W₂Rh₅Pt₅ (C2/m) by r2SCAN -> CIE 1976 lightness 87, a* value 0.00, CIE 1976 b* coordinate 0.00, chroma in the CIE L*a*b* colour space 1
Ba₂SnSbO₆ (Fm3̄m) by r2SCAN -> CIE 1976 lightness 18, a* value 29, CIE 1976 b* coordinate -11, chroma in the CIE L*a*b* colour space 31
V₂PtGe (P4/mmm) by r2SCAN -> 3d-projected electron count per V site in the occupied bands 3.9, V 3d-band center vs. E_F (occupied states) -1.85 eV, 5d-projected electron count per Pt site in the occupied bands 8.9, Pt 5d-band center vs. E_F (occupied states) -4.19 eV, 4s-projected electron count per Ge site in the occupied bands 1.4, Ge 4s-band center vs. E_F (occupied states) -9.83 eV
Y₂RhGe₂ (C2/m) by r2SCAN -> N_4d(E_F) of Y in states/(eV·Y atom) 0.50, N_4d(E_F) of Rh in states/(eV·Rh atom) 0.42, N_4s(E_F) of Ge in states/(eV·Ge atom) 0.012, N_4p(E_F) of Ge in states/(eV·Ge atom) 0.23
PrFe₂Ge₂ (I4/mmm) by r2SCAN -> optical dielectric constant (real part, 633 nm) 0.73, ε_2 at 633 nm 14
CoPdP2O7 (C2) by r²SCAN+U -> Curie–Weiss temperature -20 K
Pd₈Zn₂As (Immm) by r2SCAN -> abs(C_Q) for As 77.8 MHz, highest zero-field quadrupole resonance frequency of the As nuclei 40.3 MHz
CsSn (I4₁/acd) by r2SCAN -> effective mass of holes in the a–b plane 1.2 m₀, c-axis hole effective mass 0.84 m₀
FeCo5 (P-62m) by r2SCAN -> reflectivity (450 nm) 68 %, reflectivity (550 nm) 65 %, reflectivity (633 nm) 62 %, reflectivity (650 nm) 61 %
MgGa2S4 (I-4) by r2SCAN -> abs(C_Q) for S 16.9 MHz, highest zero-field quadrupole resonance frequency of the S nuclei 9.30 MHz
Sr₃Fe₃N₅ (P1̄) by r2SCAN -> maximum sphere-projected spin moment 3.04 μB
Mg₃Ta₂O₈ (Cmce) by HSE06 -> calculated smallest direct gap 6.30 eV, calculated SOC-corrected band gap 6.30 eV, calculated smallest direct gap including spin–orbit coupling (SOC) 6.30 eV